crystal  system  theory  remark  result
ZnO (P63mc) with Sn on 1.39% of the Zn sites (5.9×10²⁰ cm⁻³)  periodic array of neutral dopants, at the undoped r2SCAN lattice, no spin-orbit coupling  TASK on r2SCAN geometries  not checked against measurements; one dopant per cell can't show mixed charge states  free carriers per dopant in the host bands 0.00
monoclinic (P21/c) HfO2 with Al on 12.5% of the cation sites and compensating vacancies on 3.12% of the O sites  clamped to the polar phase's (111) plane at 0% biaxial strain, in its own lowest orientation, one quasi-random Hf28Al4O62 cell  DFT-LDA  not checked against measurements  shortest lattice parameter of the pseudocubic cell 4.994 Å; second-longest pseudocubic lattice parameter 5.069 Å; maximum pseudocubic lattice parameter 5.308 Å
Ge–H oxidation in GeH(SiH3)F–H (SiGe cluster model) by H2O2(aq)  3 more waters included explicitly, 1 mol dm⁻³ etchant, oxidation proceeds stepwise  ωB97M-V/C-PCM//B3LYP-D4  this method missed its lab check; in ωB97M-V/SMD it lies below a neighboring minimum, so is no barrier from that side  Gibbs energy change at 25 °C on going from the separated reactants to transition state 1 (Ge-O formation accompanied by 2 H transfers) 72.5 kJ mol⁻¹
amorphous Al2O3 film surface with an areal OH density of 7.2/nm²  reaction O-H* + Mo(PhEt)2 → O-Mo(PhEt)(PhEt·H)* (Mo(PhEt)2 = bis(ethylbenzene)molybdenum) at a full inhibitor layer of acetic acid (bound by AcOH + OH* → C2H3O2* + H2O; 5.4 per nm²), less one molecule per cell,, supercell area 1.11 nm², p_gas = 10 Pa  transition-state theory on optB88-vdW//r2SCAN+rVV10  not checked against measurements; a surface atom is drawn up, over an unknown barrier; an unconfirmed saddle; one patch of a glass that a learned potential made; the reference layer relaxed to a lower form; the slab has a lower form; with estimated vibrations  log10(k/s⁻¹) from the adsorbed state at 250 °C -11.6
wurtzite aluminum nitride  Au substitutional on Al (Au_Al), defect conc. 1E20/cm3, q = +1, 3 unpaired e⁻, directional avg., excl. free-carrier scattering  HSE06 (partly with r2SCAN force constants) + T-matrix and Boltzmann transport  the same calculation in r2SCAN missed its lab check on dopants that give free carriers; the defect's scattering is probably a little low; leaves out scattering by the defect's spin or reorientation; from a small supercell, whose images affect the defect strongly  drop in κ_lat at T = 300 K 67 %; extra thermal resistivity at T = 300 K 5.9 m K/kW
the reaction Mo(cyclo[CCHCHCHCH])(CO)2(NO)* → Mo(CO)2(NO)* + cyclo[CCHCHCHCH]* on Mo(111)  -  rev-vdW-DF2  this method missed its lab check; the barrier may be far too high, as the path may not begin at the reactant's lowest pose; no saddle was found on the path  proposed-path barrier height above the adsorbed initial state 0.46 eV
outward diffusion of H at the Si-terminated NiSi2(111) surface  2.0 H atoms/nm², from its most stable site up to 2.58 Å deep to that on the surface, no tunneling  r2SCAN+rVV10 + harmonic transition-state theory on rescaled rev-vdW-DF2 geometries and vibrations  not checked against measurements  rate constant at 200 °C expressed as log₁₀(k/s⁻¹) 10.8; rate constant at 300 °C expressed as log₁₀(k/s⁻¹) 11.2; rate constant at 400 °C expressed as log₁₀(k/s⁻¹) 11.6
Sc-doped rutile TiO2 (3 Sc on Ti sites and 1 on interstitial sites per 16 f.u.)  most favorable arrangement found, P1 symmetry, no external stress  r2SCAN+rVV10  not checked against measurements; the rutile cell can't hold a distortion that may lower it  effective coordination number (ECoN) of Sc 5.9; maximum atomic displacement of O relative to its ideal position 0.29 Å